Calculated properties

Formula  Case  Method  Remark  Result
bare TaN(100) (cubic, distorted)  MoCl5 adsorbed, A = 1.54 nm² per cell  optB88-vdW//r2SCAN+rVV10  not checked against measurements; a structure isn't fully relaxed; includes a rearrangement of the surface; its electronic state is in doubt; the ideal slab's distortion is peculiar to this cell  molecular adsorption energy (negative if bound) -7.48 eV
W (110), bare  reaction [C4H9S]* + Hf(OtBu)4 → OtBu* + [C4H9S]Hf(OtBu)3 (Hf(OtBu)4 = tetrakis(tert-butoxo)hafnium) at a full inhibitor layer of butanethiol (bound by BuSH → C4H9S* + ½ H2; 6.1 per nm²), less one molecule per cell,, 1.48 nm² surface unit cell, gas-phase pressure of 10 Pa  transition-state theory on optB88-vdW//r2SCAN+rVV10  not checked against measurements; from a constrained structure, not a true saddle; the reference layer relaxed to a lower form; with estimated vibrations  log10 of the rate constant of the reaction from the adsorbed state in s⁻¹ (250 °C) -71.2
bare Cu(111)  reaction [C4H9S]* + AlH3(NMe3) → H* + [C4H9S]AlH2(NMe3) (AlH3(NMe3) = trihydrido(trimethylamine)aluminium) at a full inhibitor layer of butanethiol (bound by BuSH → C4H9S* + ½ H2; 6.1 per nm²), less one molecule per cell,, 1.48 nm² cell, gas at 10 Pa  transition-state theory on rev-vdW-DF2//r2SCAN+rVV10  not checked against measurements; from a constrained structure, not a true saddle; the top may be a constrained point on the way into the layer; with estimated vibrations  Arrhenius activation energy of the reaction from the adsorbed state (250 °C) 0.49 eV; log10 of the rate constant of the reaction from the adsorbed state in s⁻¹ (250 °C) 7.4; log10 of the reverse rate constant in s⁻¹ (250 °C) 2.9; log10 of the reaction probability per collision (250 °C) -6.7
bare Ru(0001)  reaction HfCp(NMe2)3 → Hf(C5H5)(NMe2)2* + NMe2* (HfCp(NMe2)3 = (cyclopentadienyl)tris(dimethylamido)hafnium) at a full inhibitor layer of 1-octanethiol (bound by OctSH → C8H17S* + ½ H2; 5.7 per nm²), 1.57 nm² cell  optB88-vdW//r2SCAN+rVV10  not checked against measurements; a structure isn't fully relaxed; a surface atom is drawn up, over an unknown barrier; from a constrained structure, not a true saddle; the inhibitors move aside, over an unknown barrier  transition-state energy (relative to the separated reactants) 7.11 eV; activation barrier (from the adsorbed state) 7.83 eV; shift of the transition-state energy by the inhibitor (inhibited less uninhibited surface, each at its best site) 8.82 eV
OH-terminated amorphous HfO2 (6.7 OH nm⁻²)  reaction O-H* + SiMe2(nOct)(NMe2) → O-SiMe2(nOct)* + HNMe2 (SiMe2(nOct)(NMe2) = (dimethylamino)dimethyl(octyl)silane), A = 2.39 nm² per cell  r2SCAN+rVV10  this method missed its lab check on barriers; a lower path may exist; one patch of a glass that a learned potential made  transition-state energy (relative to the separated reactants) -0.33 eV
Ru(0001) (clean) vs. a-SiO2 (4.1 F per nm²)  initial uptake of (1-ethyl-1,4-cyclohexadiene)(ethylbenzene)ruthenium with no inhibitor, partial pressure of the precursor: 10 Pa  transition-state theory on r2SCAN+rVV10 (no better than guessing on published processes)  this method missed its lab check on sticking probabilities; first steps on ideal surfaces, not a film's selectivity; one patch of a glass that a learned potential made; the slab has a lower form; this approach missed its lab check on selectivity; uptake on Ru(0001) may be too high; uptake on fluorinated SiO2 is rough  log10 of the uptake rate on Ru(0001) over that on fluorinated SiO2 (150 °C) 33.1; log10 of the uptake rate on Ru(0001) over that on fluorinated SiO2 (250 °C) 26.5; log10 of the uptake rate on Ru(0001) over that on fluorinated SiO2 (350 °C) 22.0
bare Mo(110)  reaction [C6H5N]H* + Ta(NtBu)(NMe2)3 → [C6H5N]Ta(NtBu)(NMe2)2* + HNMe2 (Ta(NtBu)(NMe2)3 = (tert-butylimido)tris(dimethylamido)tantalum) at a full inhibitor layer of aniline (bound by aniline → C6H6N* + ½ H2; 2.6 per nm²), 1.54 nm² cell, gas at 10 Pa  transition-state theory on r2SCAN+rVV10  not checked against measurements; with estimated vibrations  Arrhenius activation energy of the reaction from the adsorbed state (250 °C) 1.29 eV; log10 of the prefactor of the reaction from the adsorbed state in s⁻¹ (250 °C) 9.7; log10 of the rate constant of the reaction from the adsorbed state in s⁻¹ (250 °C) -2.7; log10 of the reverse rate constant in s⁻¹ (250 °C) 4.7; log10 of the reaction probability per collision (250 °C) -14.5
methylated amorphous SiO2 (a model of SiOCH), with 2.8 Si-CH3 and 1.4 OH per nm², carrying the product of O-H* + Mo(NMe2)4 → O-Mo(NMe2)3* + HNMe2  H2 adsorbed, 1.45 nm² surface unit cell, gas-phase pressure of 10 Pa  transition-state theory on r2SCAN+rVV10  not checked against measurements; a bond of the adsorbed molecule is much longer than in the gas; one patch of a glass that a learned potential made; the slab may have a lower form  log10 of the equilibrium fractional coverage by the intact molecule, ignoring reactions (250 °C) -9.1
clean (100)-oriented TiN surface  reaction C4H7O* + H2O → butanal + OH* at a full inhibitor layer of butanal (bound by butanal → C4H7O* + ½ H2; 5.6 per nm²), A = 1.78 nm² per cell  r2SCAN+rVV10  this method missed its lab check on layers' densities and losses; includes a rearrangement of the surface  activation barrier (from the adsorbed state) 0.73 eV
bare Ge(100), with buckled dimers (p(2×2))  reaction Ge2H6 → GeH2(GeH3)* + H*, 1.28 nm² cell, gas at 10 Pa  transition-state theory on HSE06-D3(BJ)//r2SCAN+rVV10  r2SCAN+rVV10 missed its lab check on sticking probabilities; a lower path may exist  Arrhenius activation energy of the reaction from the adsorbed state (250 °C) 0.55 eV; log10 of the rate constant of the reaction from the adsorbed state in s⁻¹ (250 °C) 6.5; log10 of the reverse rate constant in s⁻¹ (250 °C) -2.9; log10 of the forward rate per site in s⁻¹, ignoring the reverse reaction (250 °C) 1.7
NH2/NH-terminated amorphous Si3N4 (4.3 NH2/nm², 4.3 NH/nm²)  reaction Ru(tmm)(CO)3 → Ru(tmm)(CO)2* + CO (Ru(tmm)(CO)3 = tricarbonyl(trimethylenemethane)ruthenium) at a full inhibitor layer of phenol (bound by phenol → C6H5O* + H*; 1.7 per nm²), less one molecule per cell,, A = 1.16 nm² per cell  rev-vdW-DF2//r2SCAN+rVV10  not checked against measurements; its edge-sharing tetrahedra may be unusually reactive; one patch of a glass that a learned potential made; the slab has a lower form  reaction energy (from the separated reactants to the adsorbed products) 0.34 eV; reaction energy (from the separated reactants to the separated products) 0.54 eV
bare Ir(111)  reaction Ru(EtCp)2 → Ru(EtCp)* + EtCp* (Ru(EtCp)2 = bis(ethylcyclopentadienyl)ruthenium), 1.02 nm² cell  r2SCAN+rVV10  crowded by its periodic images  Ru-C distance at the transition state (a bond that the reaction breaks, shortest of 5) 2.30 Å; Ru-C distance at the transition state (a bond that the reaction breaks, longest of 5) 4.63 Å; lower bound on the transition state's imaginary frequency 190 cm-1
dimerized Si(100)-(2×1) slab bearing one NH2 per dimer along one side of the row and one H per dimer along the other  MoOCl4 adsorbed, A = 1.18 nm² per cell  transition-state theory on r2SCAN+rVV10  not checked against measurements; an electron probably moves on adsorption  Arrhenius activation energy of molecular desorption (250 °C) 1.40 eV; log10 of the prefactor of molecular desorption in s⁻¹ (250 °C) 17.2; log10 of the rate constant of molecular desorption in s⁻¹ (150 °C) 0.5; log10 of the rate constant of molecular desorption in s⁻¹ (250 °C) 3.7; log10 of the rate constant of molecular desorption in s⁻¹ (350 °C) 5.9; log10 of the rate constant of molecular desorption in s⁻¹ (450 °C) 7.4
hydroxylated monoclinic ZrO2(-111), with 4.5 bridging OH per nm²  reaction O-H* + Zr(NMe2)4 → O-Zr(NMe2)3* + HNMe2 (Zr(NMe2)4 = tetrakis(dimethylamido)zirconium) at a full inhibitor layer of butanethiol (bound by BuSH + OH* → C4H9S* + H2O; 3.0 per nm²), 1.33 nm² cell, gas at 10 Pa  transition-state theory on rev-vdW-DF2//r2SCAN+rVV10  not checked against measurements; an unconfirmed saddle; other bonds change too; the true top may be higher; with estimated vibrations  log10 of the rate constant of the reaction from the adsorbed state in s⁻¹ (250 °C) 12.8; log10 of the reaction probability per collision (250 °C) -8.1
Co (0001), bare  reaction CoCp2 → C10H9Co* + H* (by C-H scission; CoCp2 = bis(cyclopentadienyl)cobalt) at a full inhibitor layer of acetic acid (bound by AcOH → C2H3O2* + ½ H2; 6.8 per nm²), less one molecule per cell,, A = 1.47 nm² per cell  r2SCAN+rVV10  the inhibitors move aside, over an unknown barrier  Bader charge of the reacting Co atom at the transition state 0.05 e; Bader charge of the reacting C atom at the transition state -0.30 e; Bader charge of the reacting H atom at the transition state -0.01 e
clean platinum (111) versus OH-terminated amorphous SiO2 (4.1 OH/nm²)  initial uptake of MoOCl4 with no inhibitor, partial pressure of the precursor: 10 Pa  transition-state theory on rev-vdW-DF2//r2SCAN+rVV10 (no better than guessing on published processes)  this method missed its lab check on sticking probabilities; first steps on ideal surfaces, not a film's selectivity; one patch of a glass that a learned potential made; the slab has a lower form; this approach missed its lab check on selectivity; uptake on Pt(111) may be too high  log10 of the uptake rate on Pt(111) over that on SiO2 (250 °C) 2.3
pristine W-terminated WC(0001) surface  reaction Hf(NMe2)4 → C8H23HfN4* + H* (by C-H scission; Hf(NMe2)4 = tetrakis(dimethylamido)hafnium) at a full inhibitor layer of (dimethylamino)trimethylsilane (bound by SiMe3(NMe2) → SiC4H12N* + CH3*; 1.1 per nm²), 0.88 nm² surface unit cell, gas-phase pressure of 10 Pa  transition-state theory on r2SCAN+rVV10  not checked against measurements; from a constrained structure, not a true saddle; other bonds change too; with estimated vibrations  log10 of the reverse rate constant in s⁻¹ (250 °C) 4.9
amorphous MoO3 slab with a surface OH density of 4.1 per nm², modeling the native oxide on molybdenum  reaction O-H* + Ru(EtCp)(NC4H4) → O-Ru(EtCp)* + pyrrole (Ru(EtCp)(NC4H4) = (ethylcyclopentadienyl)(pyrrolyl)ruthenium), 1.46 nm² surface unit cell, gas-phase pressure of 10 Pa  transition-state theory on r2SCAN+rVV10  this method missed its lab check on sticking probabilities; an upper limit; from a constrained structure, not a true saddle; one patch of a glass that a learned potential made; with estimated vibrations  log10 of the rate constant of the reaction from the adsorbed state in s⁻¹ (250 °C) 7.2
amorphous Al2O3 with 7.2 OH per nm²  reaction [C2H5O]* + Mo(NtBu)2(NMe2)2 → NMe2* + [C2H5O]Mo(NtBu)2(NMe2) (Mo(NtBu)2(NMe2)2 = bis(tert-butylimido)bis(dimethylamido)molybdenum) at a full inhibitor layer of ethanol (bound by EtOH + OH* → C2H5O* + H2O; 5.4 per nm²), less one molecule per cell,, 1.11 nm² cell, gas at 10 Pa  transition-state theory on ωB97M-V//r2SCAN+rVV10  not checked against measurements; from a constrained structure, not a true saddle; one patch of a glass that a learned potential made; the constraint may raise the top; the slab has a lower form; with estimated vibrations  log10 of the reaction probability per collision (250 °C) -16.4
AlN(0001) terminated by 75% Al-NH2 and 25% Al-NH3, following the surface step N-H(s) + MoOF4 → N-MoOF3(s) + HF  reaction MoOF3* + H2 → MoHOF2* + HF, 1.00 nm² surface unit cell, gas-phase pressure of 10 Pa  transition-state theory on rev-vdW-DF2//r2SCAN+rVV10  not checked against measurements; the polar slab has an unscreened field; the precursor's own reaction is doubtful; the reference surface relaxed to a lower form  Arrhenius activation energy of the reaction from the adsorbed state (250 °C) 1.34 eV; log10 of the rate constant of the reaction from the adsorbed state in s⁻¹ (250 °C) -2.7; log10 of the reverse rate constant in s⁻¹ (250 °C) 9.8; Arrhenius activation energy of desorption of the gaseous product (250 °C) 0.42 eV; log10 of the rate constant of desorption of the gaseous product in s⁻¹ (250 °C) 11.0; log10 of the reaction probability per collision (250 °C) -16.0